Simulation summary

r²SCAN shifted to the HSE06 gap predicts that YPaN2Te (No. 107) has a real part of the refractive index at 589 nm with the electric field perpendicular to c of 3.65 and a refractive index for 589 nm light polarised parallel to the c-axis of 3.21.
r²SCAN shifted to the HSE06 gap gives LiSrN (No. 62) a RI at 589 nm (along a) of 2.62, an index of refraction for b-polarized light (589 nm) of 2.75 and a refractive index for 589 nm light polarised parallel to the c-axis of 2.64.
r²SCAN+U shifted to the HSE06 gap gives K2Na4Fe2O5 (No. 136) a real part of the refractive index at 589 nm with the electric field perpendicular to c of 1.85 and a refractive index for 589 nm light polarised parallel to the c-axis of 1.81.
r²SCAN+rVV10 shifted to the HSE06 gap gives Rb4AgBr3 (No. 65) a RI at 589 nm (along a) of 1.93, an index of refraction for b-polarized light (589 nm) of 1.92 and a refractive index for 589 nm light polarised parallel to the c-axis of 2.11.